Calculated properties

| Crystal | System | Functional | Remark | ¹¹⁵In quadrupolar coupling constant C_Q [MHz] |
|---|---|---|---|---|
| amorphous In-Ga oxide (In:Ga = 2:1) | In atom (bonded to 5 O; 3.11 Å from the defect) at interstitial H (charge -1; as a hydroxyl; nearest metals Ga at 2.4 Å, In at 2.6 Å, In at 2.6 Å, Ga at 2.8 Å and In at 2.9 Å) | HSE06 on r2SCAN geometries | such values missed their lab check, which had only other elements; a learned potential made the glass; metals trap two of the electrons, and in HSE06 such forms are almost never as stable as charge +1 | 116 |
| amorphous indium gallium zinc oxide with an atomic ratio of In:Ga:Zn = 2:2:1 | In atom (bonded to 7 O; to 6 O without the defect; 2.89 Å from the defect) at interstitial H (charge -1; as a hydroxyl; nearest metals Ga at 2.7 Å, Zn at 2.7 Å, In at 2.9 Å, In at 2.9 Å and In at 3.1 Å) | LAK on r2SCAN geometries | such values missed their lab check, which had only other elements; a learned potential made the glass; metals trap two of the electrons, and in HSE06 such forms are almost never as stable as charge +1 | -138 |